Simulation summary

r²SCAN+U gives Li2 Ni1 O4 Si1 (Pmn2₁) a computed band-gap energy of 3.62 eV. Boltzmann equation in r²SCAN+rVV10 gives HgGa4Sb4Te (R3m) an off-diagonal share of the lattice thermal conductivity at 300 K from r2SCAN Boltzmann transport of 3.30 % and a mean relative phonon linewidth at 300 K (BTE, r2SCAN) of 2.97 %. hybrid DFT (HSE06) predicts that Cd1 Hg2 Mg1 Se4 (I-42m) has an optical birefringence at a wavelength of 248 nm based on the HSE06 electronic structure of 0.215 and a refractive index n at 248 nm from the HSE06 band structure of 2.46. DFT (r2SCAN) predicts that Co6 H1 (P-31m) has a G of 108 GPa and an E of 278 GPa. phonons alone in r²SCAN, at 300 K gives Sc5Si3 (P63/mcm) an electron λ_mfp (300 K, r2SCAN, any SOC correction applied) of 3.6 nm and a r2SCAN electron-phonon resistivity at 300 K, SOC-corrected where applicable of 95.01 micro-ohm cm. r²SCAN+rVV10 gives ordered HgSe₀.₇₅S₀.₂₅(230) (Pmn2₁) (remark: perhaps lowered by a distortion) a surface energy of 0.25 J/m². hybrid DFT (HSE06) predicts that As2 Fe1 O6 (P-31m) has a computed band-gap energy of 2.40 eV. DFT (r2SCAN) predicts that N1 O1 Ti3 (C2/m) has a heat of formation of -1.94 eV atom⁻¹. DFT (r2SCAN) gives Al4 Fe3 Mn1(103) (P4/mmm) a surface energy of 1.72 J/m². r²SCANh predicts that CuAu-ordered Ga₀.₅Al₀.₅As (P-4m2) has a heat of formation of -0.56 eV atom⁻¹. r²SCAN+rVV10 predicts that Se1 Sn1(111) (I4mm) has a surface energy of 0.37 J/m². r²SCANh gives Cu1 In1 Mg2 Se4 (I-4) a V/N of 25.4 Å³ per atom. DFT (r2SCAN) predicts that stannite CuZn₂InS₄(001) (I-42m) has a surface energy of 0.74 J/m². strained cells' levels (r²SCAN, without spin-orbit coupling) predicts that corundum-type Ga₂O₃ has a valence-band deformation potential of 1.2 eV. B3LYP predicts that PbTi2O6 (P-31m) has a V/N of 11.6 Å³ per atom. DFT (r2SCAN) predicts that Te3 Tm2 (Fddd) has a theoretical density of 7.07 g/cm3 and an energy above the lowest-energy combination of other phases of -85 meV/atom.